| crystal | symmetry | case | theory | remark | result |
|---|---|---|---|---|---|
| bare (010) face of beta-Ga2O3 | - | reacted H2 (split into H (on Ga) and H (on O)), adsorbed at a surface density of 0.73 × 10¹⁴ per cm² | r2SCAN on r2SCAN+rVV10 geometries | the surface is metastable, as it has a lower form; other products may be lower | shift of the vacuum level by the adsorbate (relative to the adsorbate-free surface) -0.04 eV |
| HfZrO4 | Pc | La on Zr's site next to W on Hf's site, polar orthorhombic phase, Hf and Zr in alternate (001) planes, charge -1, spin 1, about C1 symmetry, nucleus: O with 1 W at 2.06 Å, 1 Hf at 2.15 Å and 1 Zr at 2.17 Å, 2.06 Å from the atom with the most spin | r2SCAN on HSE06 geometries | in a test radical the isotropic part was over 25% off the all-electron value | isotropic ¹⁷O hyperfine coupling a -1.88 MHz; axial ¹⁷O hyperfine coupling b (A∥ = a + 2b) 1.94 MHz |
| a-InGaZnO4 surface with an areal OH density of 6.9 × 10¹⁴ cm⁻² | - | reaction O-SiH(NMe2)2* + H2O → O-SiH(NMe2)(OH)* + HNMe2 (co-reactant's ligand exchange; following O-H* + SiH(NMe2)3 → O-SiH(NMe2)2* + HNMe2; the grafted Si is bonded to one O of the surface), cell area 1.16 nm² | transition-state theory on r2SCAN+rVV10 | this method missed its lab check on barriers; a higher saddle may lie on the way; one patch of a glass that a learned potential made | log10 of the rate of crossing the barrier in s⁻¹ (from the gas at 1 Torr, per free site, 100 °C) 0.0; log10 of the rate of crossing the barrier in s⁻¹ (from the gas at 1 Torr, per free site, 200 °C) 0.4; log10 of the rate of crossing the barrier in s⁻¹ (from the gas at 1 Torr, per free site, 300 °C) 0.7; log10 of the rate of crossing the barrier in s⁻¹ (from the gas at 1 Torr, per free site, 400 °C) 0.9; log10 of the rate constant of crossing the barrier in s⁻¹ (from the adsorbed state, 100 °C) 0.8; log10 of the rate constant of crossing the barrier in s⁻¹ (from the adsorbed state, 200 °C) 3.2 |
| uncovered GaAs (110) crystal face | - | etch step CH3F(g) → CH3 (on 1 As) + F (on 1 Ga) (CH3F breaking its C-F bond), cell area 1.35 nm² | r2SCAN+rVV10 | - | zero-point correction to the activation barrier (from the adsorbed state) -0.03 eV; zero-point correction to the transition-state energy (relative to the separated reactants) -0.01 eV; zero-point correction to the adsorption energy before reaction 0.03 eV; zero-point correction to the reaction energy (from the separated reactants to the product) -0.01 eV |
| β-Si3N4(0001) with surface group densities of 6.0 nm⁻² for OH and 6.0 nm⁻² for NH | - | etch step (*N)2Si(OH)2 + H2O(g) + H2O(g) → (*N)Si(OH)3 + *NH + H2O(g) (H2O breaking the Si-N back bond, with a second H2O as the proton's relay; once the site has reacted with 1 H2O; the site also has a dative bond to *NH2), cell area 1.50 nm² | r2SCAN+rVV10 | includes the relief of any strain from the step before; the surface is metastable, as it has a lower form | zero-point correction to the reaction energy (from the separated reactants to the separated products) 0.12 eV |
| wurtzite AlN | P6_3mc | Sc-Li pair (Sc(Al)–Li(Al)), charge -1, spin 1/2, about Cs symmetry, nucleus: N with 2 Al at 1.85 Å, 1 Sc at 2.05 Å and 1 Li at 2.29 Å, with the most spin | DFT-HSE06 | - | net p spin on the atom (in its PAW sphere) 0.468 electrons |
| cubic SrTiO3 (Pm-3m) with Ta on 6.25% of the Ti sites (1.0×10²¹ cm⁻³) | - | periodic array of neutral dopants, at the undoped r2SCAN lattice, no spin-orbit coupling | HSE06 on r2SCAN geometries | this method missed its lab check; forms that distort the whole host were lower | optical effective mass (undoped host with as many electrons in rigid bands) 0.692 m_e; unscreened plasma energy (undoped host with as many electrons in rigid bands) 1.45 eV |
| hydroxylated bixbyite In2O3(111) surface with 3.4 bridging OH groups per nm² | - | surface In atom (bonded to 5 O; 1.5 Å below the adsorbate-free surface's top heavy atom) beside the adsorbed product of the step O-ZnEt* + H2O → O-Zn(OH)* + C2H6 (earlier: ZnEt2 binds at O-H and loses Et as C2H6), adsorbed at a surface density of 0.56 × 10¹⁴ per cm² | r2SCAN ΔSCF on r2SCAN+rVV10 geometries | its lab check passed, but had no case like this; the product may have lower forms | core-level In 3d5/2 binding-energy shift (relative to the substrate's own line) 0.52 eV; initial-state part of the In 3d5/2 shift (relative to the substrate's own line) 0.49 eV; final-state (screening) part of the In 3d5/2 shift (relative to the substrate's own line) 0.03 eV |
| amorphous Ga-Zn-O with Ga:Zn = 1:1 | - | O atom (bonded to 1 Ga and 3 Zn at 1.90 to 1.98 Å), no defects, quench #6 | HSE06 on r2SCAN geometries | such values missed their lab check; a learned potential made the glass | quadrupole coupling C_Q of ¹⁷O 2.82 MHz |
| the aqueous cleavage of the Si-N bond of Si(NH2)2F-N(SiH3)2 (a cluster model of silicon nitride) by OH⁻ with N(CH3)4⁺ | - | 3 further explicit waters, etchant at 1 mol/L, its parts already together, associative path | PBE0-D3(BJ)/SMD//B3LYP-D4 | this method missed its lab check; ωB97M-V's Si-N barriers are far below those from measured etch rates | Gibbs energy barrier at 25 °C (largest rise from the reactants or any minimum reached first) 49.3 kJ/mol; log10 of the Eyring rate per bond in s⁻¹ (25 °C, 1 mol/L of preassociated etchant) 4.2 |
| non-crystalline In–Ga–Zn oxide with [In]:[Ga]:[Zn] = 3:1:1 | - | O atom (bonded to 2 In and 1 Zn; to 2 In and 2 Zn without the defect; 2.99 Å from the defect) at an O vacancy with one H 3.9 Å away (charge -1; as H on metal; the missing O was bonded to 2 In and 1 Zn; the metals nearest to the vacant site are Ga at 1.1 Å, Zn at 1.8 Å, Zn at 2.0 Å, In at 3.3 Å and Zn at 3.4 Å) | LAK on r2SCAN geometries | such values missed their lab check; a learned potential made the glass; it may ionize in a larger cell; metals trap two of the electrons, and in HSE06 such forms are almost never as stable as charge +1 | quadrupole coupling C_Q of ¹⁷O -3.53 MHz |
| wurtzite GaN | P6_3mc | Si-Mn pair (Si(Ga)–Mn(Ga)), charge 0, Cs symmetry, local vibrational mode: the 8th highest of 8, in a phonon gap | DFT-r2SCAN | its lab check passed, but had no case like this | isotope shift of the harmonic wavenumber (³⁰Si in place of ²⁸Si at the defect's Si) -5.2 cm-1 |
| Pd_Ti substitutional defect in amorphous Ti38B25N37 | - | avg. over sites | RPBE on r2SCAN geometries | not checked against measurements; a learned potential made the glass; some hops differ from the host atom's; sites were chosen for an easy hop of the host's atom | binding energy to a neighbouring Ti vacancy (positive if they attract) -0.15 eV; activation energy of the vacancy hop relative to Ti's own (barrier difference less binding) -0.16 eV |
| surface step Al(C2H5)3(ads) → Al(C2H5)2(ads) + C2H5(ads) on Al/Rh-terminated RhAl(110) with a preadsorbed Cl coverage of 5.9 nm⁻² | - | supercell area of 1.01 nm² | harmonic transition-state theory on rev-vdW-DF2 | this method missed its lab check on clean surfaces' barriers; the saddle has no imaginary mode on a rigid slab; the layer rearranges into a higher form than its reference, and a lower one may exist; any barrier to entering the layer is left out; may be too fast, as any rise to the separated fragments isn't counted | log10 of the reaction probability per collision from the gas (300 °C, if the layer doesn't block it) -1.7 |
| Ru(0001) with a quarter monolayer of atomic oxygen adsorbed at hcp hollows in a (2×2) arrangement | - | Cl atom (bonded to Al, and to Ru of the surface; one of 2 alike) of intact adsorbed AlMeCl2, adsorbed at a surface density of 0.99 × 10¹⁴ per cm² | r2SCAN ΔSCF on r2SCAN+rVV10 geometries | its lab check passed, but had no case like this | core-level Cl 2p3/2 binding energy (from the Fermi level, calibrated to one measured line) 198.83 eV |
| GaAlSb2 | P-4m2 | Bi on Sb's site, an ordered alloy | r2SCAN+rVV10 with HSE06 band edges | - | only stable charge 0.00 e |
| InAl3P4 | P-43m | Ti on Al's site, an ordered alloy | DD-RSH-CAM | less sure for a partly filled d or f shell; this method missed its lab check | transition level above valence band (+1/0) 0.68 eV; transition level below conduction band (+1/0) 1.87 eV; transition level above valence band (0/-1) 2.01 eV; transition level below conduction band (0/-1) 0.54 eV |
| amorphous In-Ga-O with In:Ga = 1:1 | - | In atom (with a share of the trapped electrons; neighbours O at 2.05, 2.18, 2.19, 2.24 and 2.26 Å; nearest metal Ga at 2.80 Å; 2.08 Å from the defect) at an O vacancy (charge 0; the missing O was bonded to 3 In and 1 Ga; nearest metals Ga at 1.6 Å, In at 2.1 Å, In at 2.6 Å, In at 2.6 Å and Ga at 3.6 Å) | HSE06 ΔSCF on r2SCAN geometries | not checked against measurements; a learned potential made the glass | core-level In 3d binding-energy shift (relative to its element's mean in the defect-free film) -0.45 eV |
| 2-atom Ti nanocluster on the (101) face of α-cristobalite SiO2 carrying 2.4 Me3SiO groups/nm² and 2.4 OH groups/nm² | - | most stable of the structures adsorbed flat | r2SCAN+rVV10 | may include a change of the surface itself; an atom lies within the surface; the flat form may be barely stable, or a saddle | shortest Ti-Ti distance within the cluster 2.27 Å; shortest distance to a surface O atom 2.07 Å; net Bader charge on the cluster 1.46 e; net Hirshfeld spin moment on the cluster 1.7 μB; adhesion energy against the free cluster frozen in this shape (positive if bound) 2.62 eV |
| Si0.5Ge0.5(100)-(2×1), with one Cl on each dimer atom | - | recoil ejection of SiCl from the surface, kick along the outward normal to the group SiCl as a whole, which has 2 Si-Si and 1 Si-Ge bonds to the surface and whose Si lies 2.10 Å below the highest atom, 1.22 nm² cell at 0 K | RPBE on r2SCAN geometries | not checked against measurements | frozen-atom removal energy (to take neutral SiCl far away with every atom frozen) 5.09 eV |
| rhombohedral perovskite LaAlO3 | - | substitutional Ni on the Al site, total magnetic moment 1 μB for q = 0 and 2 μB for q = -1 | DD-r2SCAN | - | mass-weighted displacement ΔQ between the charge states (0/-1) 2.07 amu^½ Å; largest displacement of an atom between the charge states (0/-1) 0.13 Å |
| 4H-SiC(0001), with one H on each top Si atom, after adsorbing 4.1 HF per nm² | - | 0.98 nm² cell | RPBE//r2SCAN+rVV10 | a rebuilt layer, which a real surface needn't reach; on the hexagonally stacked one of this polytype's two terraces; r2SCAN+rVV10 missed its lab check on level shifts | shift of the vacuum level from the unmodified surface (against the potential deep in the slab) 0.59 eV |
| perovskite BaTiO3 with 2 Na for Ba and 2 Ta for Ti in 8 formula units | - | one quasi-random cell, stress-free, space group Cm | DD-PBE0 on r2SCAN+rVV10 geometries | not checked against measurements | computed band gap 3.78 eV |
| a free-standing (010) film of 6 cation layers cut from polar orthorhombic (Pca21) ZrO2 | - | polar axis c, with 3 H2O taken up on each face per 27 Å² cell | one-shot HSE06 on r2SCAN+rVV10 orbitals and geometries | the same calculation in r2SCAN+rVV10 missed its lab check; the bare film is only metastable | energy change from the bare film (per H2O taken up, negative if favorable) -1.155 eV |
| single Al adatom on bare CoSi2(111), ending in a Si-Co-Si trilayer | - | prior to any reaction with the substrate | r2SCAN+rVV10 | this method missed its lab check | binding energy against the free atom (positive if bound) 4.77 eV |
| Al substituting for Si at the coincidence CoSi2–bilayer graphene interface (Si-terminated CoSi2(111)) | - | solute density one per 1.10 nm², 3:7 coincidence cell, 10.9° rotation, graphene strained by 0.1% and 0.1% | r2SCAN+rVV10 | not checked against measurements; an idealized interface, with no sites tried inside the graphene | free-surface segregation energy from a substitutional site in bulk CoSi2 (negative if bound) (solute on the CoSi2 fracture surface) -0.04 eV |
| shorted FeCAP made of (001)-oriented Pca21 ZrO2 and Mo(110) electrodes | - | 8 cation planes thick, bcc Mo strained to fit the film, abrupt single-domain model, polarization counted from cubic fluorite, with 1/2 N added for each outermost cation at its top interface, polarized away from the top interface | RPBE on r2SCAN+rVV10 geometries | the same calculation in HSE06 missed its lab check | electron barrier (interface that the polarization points away from) 1.32 eV; electron barrier (interface that the polarization points toward) 1.27 eV; hole barrier (interface that the polarization points away from) 2.63 eV; hole barrier (interface that the polarization points toward) 2.68 eV |
| amorphous-phase WO3 | - | reaction W-O + H2S → W-SH + H-O of one molecule with one W-O bond, lowest obtained in a survey of bonds of the same type | rev-vdW-DF2 on r2SCAN+rVV10 geometries | barely checked against measurements; a learned potential made the glass; its cells are open ones, with large voids; probably about 0.2 eV too low, to judge by coupled cluster on molecules; the search is unsure in glasses with a metal; the attacked bond doesn't fully break | transition-state energy (relative to the free gas and the empty glass) -0.21 eV |
| tetragonal PbTiO3 | P4mm | substitutional Mn on the Ti site, Δμ_i = 0 for all elements, relative to the elemental phases | r2SCAN with HSE06 band edges | not checked against measurements | formation energy with Fermi level in mid gap 4.42 eV; most stable charge with Fermi level in mid gap -1 e |
| amorphous Ga-Zn-O with Ga:Zn = 1:2 | - | Zn atom (bonded to 4 O; 3.48 Å from the defect) at an O vacancy holding one H (charge -1; as H on metal; the missing O was bonded to 1 Ga and 3 Zn; nearest metals Zn at 1.8 Å, Zn at 1.9 Å, Ga at 2.3 Å, Zn at 2.4 Å and Zn at 3.3 Å) | HSE06 on r2SCAN geometries | such values missed their lab check; a learned potential made the glass; metals trap two of the electrons, and in HSE06 such forms are almost never as stable as charge +1; includes a lasting rearrangement of the glass | quadrupole coupling C_Q of ⁶⁷Zn 23.2 MHz |
| RhCl3 adsorbed on Si-terminated MnP-type RhSi(011) (axes b < a < c) precovered with 7.6 CH3 per nm² | - | supercell area of 1.58 nm² | rev-vdW-DF2 | the layer rearranges into a higher form than its reference, and a lower one may exist; the search may have missed a lower arrangement of the layer | shortest bond from adsorbate Rh to surface Si 2.29 Å; shortest bond from adsorbate Rh to surface Rh 2.80 Å; shortest bond from adsorbate Cl to surface Rh 2.64 Å; longest Rh-Cl bond length within the adsorbate 2.40 Å |
| alpha-Al2O3 | R-3c | C on Al's site next to F on O's site, charge +1, spin 1/2, about C1 symmetry, nucleus: Al with 5 O at 1.83 to 2.13 Å and 1 F at 1.85 Å, 3.17 Å from the atom with the most spin | PBEsol on HSE06 geometries | the isotropic part lacks core polarization | isotropic ²⁷Al hyperfine coupling a 25.7 MHz; axial ²⁷Al hyperfine coupling b (A∥ = a + 2b) 1.73 MHz |